First-principles data

crystal  system  method  result
gas-phase protolysis Pt(CH3O)(CH3)(cod) + CH3OH → Pt(CH3O)2(cod) + CH4  cod: 1,5-cyclooctadiene  ωB97M-V//ωB97X-D3(BJ)  Eckart κ(T) for the highest transition state at T = 100 °C 5.4; Eckart κ(T) for the highest transition state at T = 200 °C 2.5; Eckart κ(T) for the highest transition state at T = 300 °C 1.8; Eckart κ(T) for the highest transition state at T = 400 °C 1.5
vapor-phase exchange reaction of Ta(CH3)3Cl2 with SiH3N(CH3)2 yielding Ta(N(CH3)2)(CH3)3Cl and SiH3Cl  -  ωB97M-V//ωB97X-D3(BJ)  Eckart κ(T) for the highest transition state at T = 100 °C 1; Eckart κ(T) for the highest transition state at T = 200 °C 1; Eckart κ(T) for the highest transition state at T = 300 °C 1; Eckart κ(T) for the highest transition state at T = 400 °C 1
the gas-phase reaction MoH2Cp2 + HOSiH2OSiH2OH → MoH(OSiH2OSiH2OH)Cp2 + H2  path: direct proton transfer from the second OH; second reactant: a molecular model of a pair of neighbouring silanols; surface modeled: silica  ωB97M-V//ωB97X-D3(BJ)  Eckart κ(T) for the highest transition state at T = 100 °C 1.3; Eckart κ(T) for the highest transition state at T = 200 °C 1.2; Eckart κ(T) for the highest transition state at T = 300 °C 1.1; Eckart κ(T) for the highest transition state at T = 400 °C 1.1
protonolysis reaction NbCl4F(g) + HF(g) → NbCl3F2(g) + HCl(g)  -  ωB97M-V//ωB97X-D3(BJ)  Eckart κ(T) for the highest transition state at T = 100 °C 1.2; Eckart κ(T) for the highest transition state at T = 200 °C 1.1; Eckart κ(T) for the highest transition state at T = 300 °C 1.1; Eckart κ(T) for the highest transition state at T = 400 °C 1.1
gas-phase reaction of Ru(CO)4 with H2S giving the oxidative-addition product RuH(SH)(CO)4  -  ωB97M-V//ωB97X-D3(BJ)  Eckart κ(T) for the highest transition state at T = 100 °C 1; Eckart κ(T) for the highest transition state at T = 200 °C 1; Eckart κ(T) for the highest transition state at T = 300 °C 1; Eckart κ(T) for the highest transition state at T = 400 °C 1
protonolysis reaction SiH(CH3)3(g) + CH3CH2OH(g) → SiH(CH3)2(OCH2CH3)(g) + CH4(g)  -  ωB97M-V//ωB97X-D3(BJ)  Eckart κ(T) for the highest transition state at T = 100 °C 2.1; Eckart κ(T) for the highest transition state at T = 200 °C 1.6; Eckart κ(T) for the highest transition state at T = 300 °C 1.3; Eckart κ(T) for the highest transition state at T = 400 °C 1.2
the gas-phase protolysis RuHF4 + H2 → RuH2F3 + HF  -  ωB97M-V//ωB97X-D3(BJ)  Eckart tunneling factor at the highest transition state at 100 °C, quartet path 29000; Eckart tunneling factor at the highest transition state at 200 °C, quartet path 290; Eckart tunneling factor at the highest transition state at 300 °C, quartet path 30; Eckart tunneling factor at the highest transition state at 400 °C, quartet path 9.4
ligand redistribution SiH2ICH2CH3(g) + Zn(C2H5)2(g) → SiH2(CH2CH3)2(g) + Zn(C2H5)I(g)  -  ωB97M-V//ωB97X-D3(BJ)  Eckart κ(T) for the highest transition state at T = 100 °C 1; Eckart κ(T) for the highest transition state at T = 200 °C 1; Eckart κ(T) for the highest transition state at T = 300 °C 1; Eckart κ(T) for the highest transition state at T = 400 °C 1
ligand redistribution TaI5(g) + BCl3(g) → TaClI4(g) + BCl2I(g)  -  ωB97M-V//ωB97X-D3(BJ)  Eckart κ(T) for the highest transition state at T = 100 °C 1; Eckart κ(T) for the highest transition state at T = 200 °C 1; Eckart κ(T) for the highest transition state at T = 300 °C 1; Eckart κ(T) for the highest transition state at T = 400 °C 1
Ta(N(CH3)2)5(g) + N2H4(g) → Ta(N(CH3)2)4(NH2NH)(g) + HN(CH3)2(g)  -  ωB97M-V//ωB97X-D3(BJ)  Eckart κ(T) for the highest transition state at T = 100 °C 3.5; Eckart κ(T) for the highest transition state at T = 200 °C 2.2; Eckart κ(T) for the highest transition state at T = 300 °C 1.7; Eckart κ(T) for the highest transition state at T = 400 °C 1.5
abstraction Zn(CH3)2(g) + NH2(g) → Zn(CH2)(CH3)(g) + NH3(g)  -  ωB97M-V//ωB97X-D3(BJ)  Eckart κ(T) for the highest transition state at T = 100 °C 8.3; Eckart κ(T) for the highest transition state at T = 200 °C 3.6; Eckart κ(T) for the highest transition state at T = 300 °C 2.4; Eckart κ(T) for the highest transition state at T = 400 °C 1.9
addition reaction RuOF4 + N2H4 → Ru(NH2NH)(OH)F4 in the gas phase  -  ωB97M-V//ωB97X-D3(BJ)  κ_Eckart at 100 °C for the highest TS on the triplet path 1; κ_Eckart at 200 °C for the highest TS on the triplet path 1; κ_Eckart at 300 °C for the highest TS on the triplet path 1; κ_Eckart at 400 °C for the highest TS on the triplet path 1